Simulation summary

TiN(111), with a full layer of O in the places of the next N, and H on one O in three, surface Ti atom (bonded to 3 O and 3 N, and to C of the adsorbate; 0.9 Å below the adsorbate-free surface's top heavy atom) beside intact adsorbed CF2, coverage 1.08 per nm² | PBEsol ΔSCF on r²SCAN+rVV10 geometries (remark: its lab check passed, but had no case like this; an idealized termination; its calibration, in a metal, may not carry over; at best metastable, as a reacted form is lower) | binding energy of the Ti 2p3/2 photoemission line (zero at the Fermi level, calibrated using one measured line): 454.96 eV
bare TiO2 anatase (101) surface, surface Ti atom (bonded to 5 O, and to S of the adsorbate; 0.7 Å below the adsorbate-free surface's top heavy atom) beside intact adsorbed H2S, θ = 0.86 nm⁻² | HSE06 ΔSCF on r²SCAN+rVV10 geometries (remark: its lab check passed, but had no case like this; its calibration, in a metal, may not carry over; less sure for a transition metal in a compound) | E_B(Ti 2p3/2) (adsorbate-free surface E_vac = 0, calibrated to one experimental line): 463.57 eV